Q: What does r2SCAN+rVV10 give for C26H18F8N4O8 (space group P-1)?
A: The avg. Bader charge (C) is 0.65 e, the avg. Bader charge (H) is 0.22 e, the avg. Bader charge (O) is -1.24 e, the avg. Bader charge (N) is -1.35 e and the avg. Bader charge (F) is -0.68 e.